compound & case & theory & remark & d(vacancy–nearest Sc) after relaxation [Å] & d(vacancy–nearest N) after relaxation [Å] & d(vacancy–nearest Al) after relaxation [Å] \\
\hline
wurtzite-phase Al$_{0.67}$Sc$_{0.33}$N(0001) layer between two aluminum (111) contacts held at the same potential & 8 cation planes thick, ordered alloy with zigzag chains of the rarer cation, fcc Al strained to fit the film, abrupt single-domain model, polarized from bottom to top, with one N vacancy in the layer of cation plane 5 from the bottom, one per 55 Å², neutral cell & r2SCAN+rVV10 & not checked against measurements; an electrode reconstructed & 2.10 & 2.93 & 1.89 \\